We ran LDA on WSbI (P-6m2) and found that its electronic DOS in a window of about ±0.2 eV centered on the Fermi energy is 0.939 states/eV per atom.

We ran GGA-PBEsol on GaCr4Se8 (F-43m) (keeping the Mo4GaSe8 lattice) and found that its average nearest-neighbor distance is 2.418 Å and its mean distance between the chromium site and the 9 closest atoms is 2.758 Å.

When brookite titanium dioxide (Pbca) (-1.2% (001) biaxial strain) is calculated with LDA, the total energy per atom referenced to zero strain is 2.946 meV atom⁻¹ and the average in-plane normal stress (+ tensile, − compressive) is -3.791 GPa.

Experimentally, Ni5Y (P6/mmm) has a formation enthalpy of -204 kJ/mol (298 K, aluminium solution calorimetry). We ran WC on CaCu5-type Ni5Y (remark: doubtful: it includes the strain energy of another functional's geometry) and found that its formation energy is -0.32 eV per atom.